## Hg2Sr in #191, r2SCAN structure
r²SCAN with spin–orbit coupling results
remark: the lattice has imaginary phonons at 295 K in one or more functionals
mean Fermi velocity: 6.97 ×10⁵ m/s

## Ti2CdC in P63/mmc, r2SCAN structure
GGA-PBEsol results
mean Fermi velocity: 4.54 ×10⁵ m/s

## Cu2HfIn in Fm-3m, r2SCAN structure
HSE results
mean Fermi velocity: 9.11 ×10⁵ m/s

## RuMo2B2 in #58, r2SCAN structure, axes c < a < b
LAK results
mean Fermi velocity: 3.25 ×10⁵ m/s

## RuLuB2 in #62, r2SCAN structure, axes b < a < c
LAK results
mean Fermi velocity: 2.09 ×10⁵ m/s

## Rh2CaP2 in #139, r2SCAN structure
HSE results
mean Fermi velocity: 4.47 ×10⁵ m/s

## Lu5Pb3 in P63/mcm, r2SCAN structure
r²SCAN results
mean Fermi velocity: 2.93 ×10⁵ m/s

## covellite CuS in P63/mmc, r2SCAN structure
r²SCAN results
mean Fermi velocity: 5.26 ×10⁵ m/s